* tetrakis(dimethylamido)hafnium(IV) on the bare (110) face of tantalum, coverage 0.81 per nm², intact: rev-vdW-DF2 shortest bond length between an N atom of the adsorbate and an Ta atom of the surface 2.27 Å
* CH3N(CH3)NH(ads) on nitrogen-terminated ε-TaN(10-11): rev-vdW-DF2 closest N(ads)–Ta(surf) contact 2.18 Å, longest intra-adsorbate C-N bond length 1.49 Å, length of the N–N bond in the adsorbed state 1.47 Å